{"formula": "reaction Ir(cod)(Cp)* → Ir(cod)* + (Cp)* on Ir(111) precovered with 5.6 CO per nm²", "case": "1.61 nm² cell, cod: 1,5-cyclooctadiene", "xc": "harmonic transition-state theory on r2SCAN+rVV10//rev-vdW-DF2", "remark": "the same calculation in rev-vdW-DF2 missed its lab check on clean surfaces' barriers; the path may rise further; any barrier to entering the layer is left out; only an estimate, as no saddle converged; may be too fast, as any rise to the separated fragments isn't counted", "log10(reaction probability per collision from the gas) at 300 °C, site blocking by the layer ignored": 0.0}
{"formula": "OH-covered bixbyite In2O3(111), bridging OH site density 3.4 per nm²", "case": "reaction O-H* + WF6 → O-WF5* + HF (first ligand exchange), 1.78 nm² slab cell", "xc": "transition-state theory on rev-vdW-DF2//r2SCAN+rVV10", "remark": "r2SCAN+rVV10 missed its lab check on barriers; other bonds change too; the products lie above the transition state", "log10 of the rate constant in s⁻¹ from the adsorbed state at 100 °C": 5.9, "log10 of the rate constant in s⁻¹ from the adsorbed state at 200 °C": 7.3, "log10 of the rate constant in s⁻¹ from the adsorbed state at 300 °C": 8.3, "log10 of the rate constant in s⁻¹ from the adsorbed state at 400 °C": 8.9}